Calculations on SrCaSn2O6 (space group Fm-3m) with optB86b-vdW yield a computed band gap of 1.7 eV.

With DFT (LDA), we obtain for Ca3AsBr3 (space group Pm-3m) a computed band gap of 1.5 eV.

With SCAN, we obtain for magnesium indium vanadium oxide (Mg2InVO6) (space group Cc) (+1% isotropic strain within the (001) plane) a computed band gap of 2.3 eV.

Calculations on PbSn2O3 (space group P4/nmm) (-0.75% uniaxial strain along [001]) with PBE0@PBE yield a computed band gap of 1.5 eV.

Calculations on tetragonal PTO (uniaxially strained by +3% along [100], zero transverse strain) with DFT (PBE) yield a computed band gap of 2.0 eV.

Calculations on ordered PtGe0.5Si0.5 (space group Pmc2_1) (-1.5% isotropic strain within the (001) plane) with DFT (PBE) yield a computed band gap of 0.0 eV.

Calculations on molybdenum chromium silicide (MoCr2Si6) (space group C222) with HSE03 yield a computed band gap of 0.9 eV.

With GW (G₀W₀@PBEsol), we obtain for α-germanium monoselenide (space group Pnma) (uniaxial strain ε = -1.5% along [001]) a computed band gap of 0.7 eV. When unstrained GeSe (orthorhombic, Pnma) is measured, the band gap is 1.16 eV.

Calculations on ordered Ba0.5Sr0.5O (space group P4/mmm) with HSE06@PBE yield a computed band gap of 3.8 eV.

With PBE0@PBE, we obtain for cadmium zinc sulfide (CdZn5S6) (space group P3m1) a computed band gap of 3.5 eV.

With HSE06@PBE, we obtain for zinc phosphide (space group Ia-3) a computed band gap of 1.0 eV. Experiment gives Zn3P2 (tetragonal, P42/nmc) a band gap of 1.5 eV (direct).

With DFT (r2SCAN), we obtain for La2Se2HI (space group Pmm2) a computed band gap of 0.4 eV.